Calculated properties

We ran GLLB-SC on monoclinic BaSF (#12) and found that its electron effective mass is 2.11 m_0.
When monoclinic CCl3F3Pb (#12) is calculated with HSE06+D3, the electron effective mass is 1.90 m_0.
We ran rev-vdW-DF2 on orthorhombic SnSbSe (#52) and found that its electron effective mass is 0.20 m_0.
When NiCdF6 (R-3) (+1% uniaxial strain along [0001]) is calculated with HSE06, the electron effective mass is 2.91 m_0.